an α-In2Se3-type monolayer of Ga2Se3 in its polar form, the polar form is taken with its fourfold metal below and sixfold above, doped by two symmetric gates, carriers at 300 K, atoms held fixed, steps are vacuum above minus below, each extrapolated to the plane midway between the outermost atoms by r2SCAN+rVV10 (remark: not checked against measurements) → potential step ΔV at 10×10¹³ cm⁻² hole doping -1048.1 mV, potential step ΔV at 3×10¹³ cm⁻² hole doping -1216.7 mV, potential step ΔV at 1×10¹³ cm⁻² hole doping -1262.8 mV, potential jump at n = p = 0 -1285.3 mV, potential step ΔV at 1×10¹³ cm⁻² electron doping -1288.3 mV, potential step ΔV at 3×10¹³ cm⁻² electron doping -1295.8 mV
an α-In2Se3-type monolayer of In2Se3 in its polar form, the polar form is taken with its fourfold metal below and sixfold above, doped by two symmetric gates, carriers at 300 K, atoms held fixed, steps are vacuum above minus below, each extrapolated to the plane midway between the outermost atoms by DFT-LDA (remark: not checked against measurements) → potential step ΔV at 10×10¹³ cm⁻² hole doping -985.6 mV, potential step ΔV at 3×10¹³ cm⁻² hole doping -1181.2 mV, potential step ΔV at 1×10¹³ cm⁻² hole doping -1236.1 mV, potential jump at n = p = 0 -1263.2 mV, potential step ΔV at 1×10¹³ cm⁻² electron doping -1231.9 mV, potential step ΔV at 3×10¹³ cm⁻² electron doping -1167.9 mV
an α-In2Se3-type monolayer of Ga2S3 in its polar form, the polar form is taken with its fourfold metal below and sixfold above, doped by two symmetric gates, carriers at 300 K, atoms held fixed, steps are vacuum above minus below, each extrapolated to the plane midway between the outermost atoms by DFT (PBEsol) (remark: not checked against measurements) → potential step ΔV at 10×10¹³ cm⁻² hole doping -1223.9 mV, potential step ΔV at 3×10¹³ cm⁻² hole doping -1404.3 mV, potential step ΔV at 1×10¹³ cm⁻² hole doping -1453.8 mV, potential jump at n = p = 0 -1478.0 mV, potential step ΔV at 1×10¹³ cm⁻² electron doping -1472.2 mV, potential step ΔV at 3×10¹³ cm⁻² electron doping -1462.1 mV